Calculated properties

gaseous AlCl2(OMe), name: dichloro(methoxo)aluminium by ωB97X-D3(BJ) => length of the shortest bond between central Al and ligand Cl 2.069 Å, center-to-ligand d_max(Al–Cl) 2.079 Å, r(Al-O) 1.667 Å, Cl-Al-Cl bond angle 120 degrees, chlorine–aluminum–oxygen angle 120 degrees
gaseous AlCl3(NHMe2)⁺, doublet, in loosely held pieces, cation of: trichloro(dimethylamine)aluminium by ωB97X-D3(BJ) => closest Al-Cl distance 2.036 Å, r(Al-N) 4.122 Å
gaseous AlCl2(dmae)⁻, doublet, anion of: dichloro(2-dimethylaminoethoxo)aluminium by ωB97X-D3(BJ) (remark: the ion is at best metastable) => length of the shortest bond between central Al and ligand Cl 2.236 Å, center-to-ligand d_max(Al–Cl) 2.247 Å, r(Al-O) 1.773 Å, r(Al-N) 2.523 Å, Cl-Al-Cl bond angle 103 degrees, smallest chlorine–aluminum–nitrogen angle 87 degrees